Calculated properties

formula & system & functional & remark & log10 of the hop frequency (s⁻¹) of H$_2$ over its lowest migration barrier at 100 °C, q = 0 & log10 of the hop frequency (s⁻¹) of H$_2$ over its lowest migration barrier at 250 °C, q = 0 & log10 of the hop frequency (s⁻¹) of H$_2$ over its lowest migration barrier at 400 °C, q = 0 \\
\hline
(H$_2$)_i in a-InGaZnO$_4$ & averaged over sites lining the voids & DD-PBE0 + transition-state theory with r2SCAN prefactors & a learned potential made the glass; not checked against measurements & 1.6 & 4.7 & 6.5 \\